Computed values

rutile O<sub>2</sub>Sn [P4<sub>2</sub>/mnm], (Ga<sub>Sn</sub> + Ta<sub>Sn</sub>) complex, charge +1, spin 1/2, about Cs symmetry, nucleus: Sn with 6 O at 2.05 to 2.09 Å, 4.73 Å from the atom with the most spin, mean of 2 alike
functional: PBEsol on HSE06 geometries
remark: the isotropic part lacks core polarization
isotropic ¹¹⁹Sn hyperfine coupling a: 34.9 MHz
axial ¹¹⁹Sn hyperfine coupling b (A∥ = a + 2b): -0.27 MHz